Simulation summary

compound & space group & case & method & remark & electron effective mass [m_e] & observed \\
\hline
defect chalcopyrite ZnGa2Se4 & I-4 & -2% biaxial strain in the (001) plane & DFT-PBEsol & - & 0.13 & - \\
Pb3Ti2SnO9 & Pm & +2.25% biaxial strain in the (001) plane & DFT-PBEsol & doubtful & 3.93 & - \\
HfO$_2$ & Pnma & - & GLLB-SC & - & 0.64 & - \\
ordered Hf$_{0.5}$Ti$_{0.5}$O$_2$ & Pnc2 & under biaxial strain of +2.4% in the (001) plane, other dimensions fixed & DFT-PBE & - & 1.99 & - \\
ordered Hf$_{0.75}$Zr$_{0.25}$O$_2$ & P$\bar{4}$m2 & -0.8% (110) biaxial strain & DFT (LDA) & - & 0.82 & - \\
PbCdTe$_2$ & P3m1 & at 0.5 gigapascals & DFT (LDA) & - & 0.28 & - \\
AlSb & - & +2% (001) biaxial strain & SCAN & doubtful: the result may have an error that comes from the set-up or the analysis & 0.31 & unstrained AlSb (F-43m): electron mass = 0.3 m_e (optical) \\
brannerite-type ZnV2O6 & C2/m & - & DFT-PBEsol & doubtful & 1.56 & - \\
ordered BiIn$_{0.5}$Ga$_{0.5}$O$_3$ & P$\bar{6}$m2 & at 6 gigapascals & WC & - & 0.38 & - \\
K$_2$Na$_2$OI$_2$ & I4/mmm & - & DFT-PBEsol & - & 0.31 & - \\
ordered Sc$_{0.2}$Ga$_{0.4}$Al$_{0.4}$N & R3m & at 5 gigapascals & DFT-PBEsol & - & 0.25 & - \\
YScAlN3 & Imm2 & - & WC & doubtful & 0.28 & - \\
BiOCl & P4/nmm & on the lattice of YOCl & DFT-PBE & - & 0.34 & - \\
La2GaInO6 & R-3 & - & TPSS & - & 0.54 & - \\
Al$_3$P$_2$As & P3m1 & - & DFT (LDA) & - & 0.32 & - \\
MgZnNBr & R3m & - & r2SCAN+D3(BJ) & - & 0.19 & - \\